| compound | case | method | remark | mean ICOHP of the intact back bonds to In before the modification (lifted surface P bonded to 4 F of the added atoms) [eV] | mean ICOHP of the intact back bonds to In after the modification (lifted surface P bonded to 4 F of the added atoms) [eV] |
|---|---|---|---|---|---|
| InP(110) surface carrying 4.1 adsorbed fluorine atoms per nm², with no adsorbates beforehand | 1.47 nm² slab cell | r2SCAN+rVV10 | a rebuilt layer, which a real surface needn't reach; from a provisional projection | -5.07 | -3.72 |